DFT results

compound	symmetry	system	functional	remark	result
rhombohedral Gd3InO6	R-3	temperature: 300	Boltzmann equation in PET-OMat, on a structure that the potential relaxed and DFT didn't	without scattering by spins	mean lattice thermal conductivity at 300 K by the Boltzmann equation in a learned potential 7.90 W/(m K); lattice thermal conductivity in its best direction at 300 K by the Boltzmann equation in a learned potential 8.20 W/(m K); lattice thermal conductivity in its worst direction at 300 K by the Boltzmann equation in a learned potential 7.31 W/(m K); ratio of the best direction's lattice thermal conductivity to the worst's at 300 K by the Boltzmann equation in a learned potential 1.12; mean lattice thermal conductivity with one isotope of each element at 300 K by the Boltzmann equation in a learned potential 7.94 W/(m K); lattice thermal conductivity along a at 300 K by the Boltzmann equation in a learned potential 8.20 W/(m K)
Sc5Ge2Bi2	Cmce	-	DFT-r2SCAN	-	magnetic moment 0.00 μB per atom
monoclinic thallium tungstate	C2	-	DFT-r2SCAN	-	electronic permittivity by r2SCAN 4.27
tungsten aluminum boride MAB phase	-	-	Ziman's formula (on r2SCAN's electron-phonon coupling, with PBEsol's spin-orbit correction)	-	rise of the phonon-limited resistivity with temperature at 300 K in r2SCAN, with any correction for spin-orbit coupling 0.413 % per K
Zn3BeSe4	P-43m	-	Boltzmann equation in r2SCAN	-	ratio of the best direction's lattice thermal conductivity to the worst's at 300 K by the Boltzmann equation in r2SCAN 1.00; lattice thermal conductivity in its worst direction at 300 K by the Boltzmann equation in r2SCAN 15.97 W/(m K); mean width of the phonons, as a share of their frequency, in r2SCAN at 300 K 0.7 %; mean lattice thermal conductivity at 300 K by the Boltzmann equation in r2SCAN 15.97 W/(m K)
hexagonal ScCuSi	P-62m	-	DFT-r2SCAN	-	spin polarisation of the current, negative for the minority spin 0.00 %; lowest plasma frequency of any direction 1.78 eV; highest plasma frequency of any direction 2.74 eV; resistivity times mean free path 44.6 10⁻¹⁶ Ω m²; resistivity times mean free path, along the best axis 28.7 10⁻¹⁶ Ω m²; resistivity times mean free path, along the worst axis 61.7 10⁻¹⁶ Ω m²
orthorhombic SrPrCuSe3	Pnma	-	AMSET (on r2SCAN's bands)	-	mobility of electrons in the photodiode 20.9 cm²/(V s); mobility of holes in the photodiode 9.7 cm²/(V s)
Mg2ZnS3	Cmc21	-	G0W0 from r2SCAN, before the exciton	-	calculated band gap by G0W0, before the exciton 4.93 eV